DFT results

B20 RuSi, H interstitial, μ_i = μ_i(pure element) for every species by HSE06 (remark: an unsure finite-size correction; not checked against measurements) → formation energy with Fermi level in mid gap 0.79 eV, most stable charge with Fermi level in mid gap 1 e, formation energy with Fermi level at valence band top (charge +1) 0.41 eV, formation energy with Fermi level at valence band top (charge 0) 0.95 eV
YAG (Y3Al5O12) [Ia-3d], interstitial Mo, with the pure elements as reservoirs by rev-vdW-DF2 with HSE06 band edges (remark: a lower state may be missing; an unsure finite-size correction; not checked against measurements) → formation energy with Fermi level in mid gap 6.00 eV, most stable charge with Fermi level in mid gap 3 e
polar orthorhombic ZrO2, P on the O site, Wyckoff 4a site with 3 Zr + 1 O neighbours, mean distance 2.23 Å, chemical potentials set to the elemental phases by HSE06 (remark: not checked against measurements) → formation energy with Fermi level in mid gap 7.06 eV, most stable charge with Fermi level in mid gap 3 e, formation energy with Fermi level at valence band top (charge +3) -1.23 eV, formation energy with Fermi level at valence band top (charge +1) 4.67 eV, formation energy with Fermi level at valence band top (charge -1) 11.29 eV
tetragonal BaTiO3 [#99], Sn on the Ti site, μ_i = μ_i(pure element) for every species by r2SCAN with HSE06 band edges (remark: the perfect host is probably unstable at 0 K; not checked against measurements) → formation energy with Fermi level in mid gap 4.81 eV, most stable charge with Fermi level in mid gap 0.00 e